Crystal; Symmetry; Method; Remark; Result
LiLa2Ir3; P63/mmc; DFT-PBE; -; "density 12.55 g/cm3; E_coh 5.90 eV atom⁻¹; D(EF) 0.60 per eV per atom"
defect complex in In2O3 created by introducing 1 Ga, 1 O and 1 H and removing 1 In (charge state +1, configuration 86755d); -; PBEsol; -; ΔE vs. initial structure -0.07 eV
hexagonal NdPdAs; P6_3/mmc; DFT-r2SCAN; 4f moments left out; net magnetic moment μ 0.00 μB/atom
Ca18CrS19; P-1; DFT-r2SCAN; -; E_f -2.36 eV atom⁻¹